We ran PBE+D3(BJ) on substitutional phosphorus on the sulfur site (site 1 of 3) in trigonal ZrHfS3Se (space group P3m1) (on 1 of 12 sublattice sites) (remark: doubtful) and found that its total magnetic moment per cell is 0.203 μB and its largest single-site spin moment (m_max) is 0.027 μB.
When tetragonal GaInCu2Se4 (space group I-4) is calculated with GGA-PBE, the lattice constant a is 5.781 Å and the c lattice constant is 11.55 Å.
We ran MACE-MPA-0+D3(BJ) (machine-learned potential) on monoclinic Zr3Hf3N6S2O (space group Cm) and found that its polycrystalline shear wave velocity is 2.878 km/s and its elastic Debye temperature θ_D is 405.3 K.
When trigonal BiGaZnNi (space group P3m1) is calculated with DFT-LDA, the lowest zone-center optical phonon frequency (negative if imaginary) is 110.2 1/cm.
We ran GGA-PBE on a (0 1 0)-oriented monoclinic InSc3N4 surface (space group C2/m) (6.4 Å thick layer) and found that its calculated E_g is 1.04 eV.
When a neutral Si-on-C antisite (site 1 of 2) in SiC (space group P63mc) (under +3.6% of biaxial strain in the (0001) plane, 32-atom cell) is calculated with GGA-PBE, the average displacement of first-nearest-neighbor atoms away from the defect site is 0.217 Å and the displacement d_max of the most displaced host atom is 0.267 Å.
We ran PBE+D3(BJ) on trigonal Sn2ZrS3Se3 (space group P3m1) and found that its lattice constant a is 3.716 Å, its c lattice constant is 17.64 Å, its theoretical density is 5.211 g/cm³, its mean NN distance is 2.634 Å and its average distance d_avg from Zr to the 6 nearest atoms is 2.679 Å.
When Li4Cd2SiGeO8 (space group C2) is calculated with GGA-PBE, the electron effective mass m* is 0.45 mₑ.
We ran GGA-PBEsol on an isolated sheet of Al2BN3 and found that its CBM depth below vacuum is 2.10 eV.
We ran GGA-PBE on a (11-20)-oriented trigonal Ge3Si surface (space group P3m1) (11.8 Å layer with hydrogen surface passivation) and found that its CBM depth below vacuum is 3.55 eV.
We ran r²SCAN on substitutional barium on the strontium site (next to 5 P and 1 Sn) in orthorhombic BiSn2Sr4SbP4 (space group Fmm2) (on 1 of 8 sublattice sites) and found that its energy of substitution is 0.04 eV.
We ran GGA-PBEsol on a (0 1 0)-oriented orthorhombic Mo2C surface (9.0 Å thick layer) and found that its work function Φ is 4.23 eV. In the lab, Mo2C (phase not stated) shows a work function of 4.74 eV.
We ran GGA-PBEsol on a neutral copper interstitial defect in rhombohedral SnC (space group R3m) (32 atoms per supercell) and found that its density of states N(E) averaged over approximately E_F ± 0.4 eV is 0.135 states/eV per atom.
We ran PBE+D3(BJ) on substitutional iodine on the tellurium site (site 3 of 5) in trigonal Zr2Hf3S5Te5 (space group P3m1) (20% I doping) and found that its density of states N(E) averaged over approximately E_F ± 0.4 eV is 0.349 states/eV per atom.
We ran MS2 on orthorhombic Ge3Si5 (space group Amm2) (at a (001) biaxial strain of +4.5%) and found that its calculated maximum bandgap in the neighbourhood of the Fermi energy is 0.228 eV and its calculated energy gap between occupied and unoccupied states is 0.228 eV.
We ran GGA-PBEsol on monoclinic V2ZnO6 (space group C2) and found that its lattice constant a is 9.819 Å, its length of lattice vector b is 3.603 Å and its c lattice constant is 6.737 Å.
We ran SevenNet-l3i5 (machine-learned potential) on Y3AlF12 (space group Im-3m) and found that its E_f is -3.94 eV atom⁻¹.
We ran GGA-PBE on a (0 1 0)-oriented monoclinic Fe2SbAsS2 surface (space group Pc) (17.4 Å thick layer) (remark: doubtful) and found that its CBM depth below vacuum is 4.53 eV.
We ran SevenNet-0+D3(BJ) (machine-learned potential) on a sheet of tolbachite (CuCl2) (space group C2/m) (2 layers) and found that its cleaving energy is 0.21 J m⁻².
When a neutral chlorine vacancy in CdI2-type MgCl2 (biaxial ε_∥ = +1% on (0001), 72 atoms/cell) is calculated with DFT-LDA (remark: doubtful: a missing or small moment may come from starting with too little spin, or none), the total magnetic moment per cell is 0.000 μB and the largest single-site spin moment (m_max) is 0.000 μB.
We ran PET-MAD-S 1.6 (machine-learned potential) on a (1 0 0)-oriented tetragonal Hf4N3 surface (space group I4/mmm) (9.0 Å thick layer) and found that its surface formation energy is 1.79 J m⁻².
We ran HSE06@PBE on a neutral selenium vacancy (site 2 of 3) in trigonal Ga2In2SSe3 (space group P3m1) (+1% biaxial strain in the (0001) plane of the ordered structure, 32-atom supercell) (remark: doubtful: the k-points may have missed a band edge, or a crossing of bands) and found that its calculated maximum bandgap in the neighbourhood of the Fermi energy is 0.387 eV.
We ran r²SCAN on neutral aluminum on the rhodium site in cubic Al4RhRu3 (space group Im-3m) (32 atoms per supercell) and found that its average displacement of first-nearest-neighbor atoms away from the defect site is 0.099 Å and its displacement d_max of the most displaced host atom is 0.099 Å.
We ran GGA-PBE on the (110) surface of HfCoSi (space group F-43m) (8.2 Å film) and found that its surface formation energy is 1.69 J m⁻².